Simulation summary

CuAu-type copper gallium telluride
functional: DFT (r2SCAN)
formation energy per atom: -0.34 eV/atom
observed: CuGaTe2 (I-42d): formation enthalpy -168.2 kJ/mol

Ba2Sr2As2O (space group I4/mmm)
functional: DFT (r2SCAN)
formation energy per atom: -1.88 eV/atom

TlTaO3 (space group Pm-3m)
functional: r2SCAN+rVV10
formation energy per atom: -2.44 eV/atom

yttrium trihydride (YH3) (space group P63/mmc)
functional: DFT (r2SCAN)
formation energy per atom: -0.70 eV/atom
observed: YH3 (hexagonal, P-3c1): formation enthalpy -265.7 kJ/mol (298 K)

RbVB2O6 (space group Pna21)
functional: DFT (r2SCAN)
formation energy per atom: -2.54 eV/atom

Ir2Te2BrCl (space group Pmm2)
functional: r2SCAN+rVV10
formation energy per atom: -0.38 eV/atom

Pb5Bi2S8 (space group P-3m1)
functional: r2SCAN+rVV10
formation energy per atom: -0.58 eV/atom

rhodium(III) iodide (RhI3) (space group C2/m)
functional: r2SCAN+rVV10
formation energy per atom: -0.36 eV/atom
observed: formation enthalpy -40 kcal/mol (298 K)